Calculated properties

compound & symmetry & system & theory & remark & result & measured \\
\hline
L11 CoPt & - & ferromagnetic (0001) planes stacked antiferromagnetically & PBE & - & calculated energy band gap 0.00 eV & CoPt (phase not stated): band gap 0 eV (metallic, no gap) \\
BaBiS$_2$F & P4/nmm & - & PBE+D3(BJ) & - & calculated smallest direct gap 0.945 eV & - \\
NbVN$_2$ & P-62m & - & r2SCAN & doubtful: it includes the strain energy of another functional's geometry & formation enthalpy -1.33 eV atom⁻¹ & - \\
rock salt CsCl & Fm-3m & - & revPBE & - & conduction-band effective mass 0.42 m₀ & - \\
TiNbCo$_6$ & P4/mmm & - & PBEsol & - & N(E) within ~0.2 eV of E$_F$ 1.037 states/eV per atom & - \\
Mg$_3$HgF$_8$ & Pmmm & - & PBE & doubtful & directionally averaged hole effective mass (harmonic mean) 1.651 m₀ & - \\
MoNiGeSi & P2$_1$/m & - & PET-OMat-S (machine-learned potential) & - & polycrystalline shear modulus in the Voigt-Reuss-Hill approximation 62.46 GPa; Hill Young's modulus E$_H$ 165.2 GPa & - \\
FeNiB$_2$ & Amm2 & (001) in-plane biaxial strain of -1.5% & PBE & - & atomic volume 7.9 Å3/atom & - \\
ZrNCl & - & nanosheet, uniaxial ΔL/L$_0$ = -0.75% along the in-plane direction orthogonal to a shortest lattice vector & PBEsol & - & energy relative to the unstrained structure 0.480 meV/atom; in-plane uniaxial stress (+ tensile, − compressive) -0.959 N/m & - \\
Pb$_3$C$_2$Ge & Pm & - & PBEsol & - & N(E) within ~0.4 eV of E$_F$ 0.215 states/eV per atom & - \\
K$_6$TaNbSe$_{16}$ & C2 & (001) in-plane biaxial strain of +2%, no out-of-plane cell relaxation & PBE & - & calculated energy band gap 0.53 eV & - \\
AlPN2 & P-6m2 & - & PBE+D2 & doubtful & average electron speed at the Fermi level 4.815 10⁵ m/s & - \\